Calculated properties

We ran r²SCAN on hexagonal La6GaSb2 (space group P-62m) and found that its average volume per atom is 32.2 Å³/atom.